The initial uptake of bis(ethylcyclopentadienyl)ruthenium after the inhibitor C6H6 (100 Pa; a layer with a one-molecule gap in each cell wherever it stays) on Ru(0001) (bare) against a-Si₃N₄ terminated by NH₂ at 4.3 per nm² and NH at 4.3 per nm² (partial pressure of the precursor: 10 Pa) was studied in transition-state theory on r²SCAN+rVV10 (no better than guessing on published processes) (remark: this method missed its lab check on sticking probabilities; first steps on ideal surfaces, not a film's selectivity; one patch of a glass that a learned potential made; the slab has a lower form; this approach missed its lab check on selectivity; uptake on Ru(0001) is rough; uptake on Si3N4 is rough), where its log10 of the uptake selectivity for Ru(0001) over Si₃N₄ (ratio of rates) at 150 °C equals 20.3 and its log10 of the uptake selectivity for Ru(0001) over Si₃N₄ (ratio of rates) at 250 °C equals 16.4.